First-principles data

r²SCAN run on a-InGaZnO4 at a low density of 4.75 g/cm³, O atom (bonded to 2 Ga and 1 Zn; 2.82 Å from the defect) at interstitial H (charge +1; as a hydroxyl; nearest metals Ga at 2.4 Å, Zn at 2.5 Å, Zn at 2.7 Å, Zn at 2.7 Å and Zn at 3.2 Å) (remark: such values missed their lab check; a learned potential made the glass) finished: quadrupole coupling C_Q of ¹⁷O = 4.99 MHz, field-gradient asymmetry η = 0.39